First-principles data

Task: estimate the r2SCAN+D3(BJ)-ATM result for a neutral Al vacancy (site 1 of 6) in Al6P3As2Sb [Cm, #8] (supercell of 36 atoms).
Answer: total spin magnetic moment of the cell 1 Bohr magnetons and largest atomic spin magnetic moment 0.140 Bohr magnetons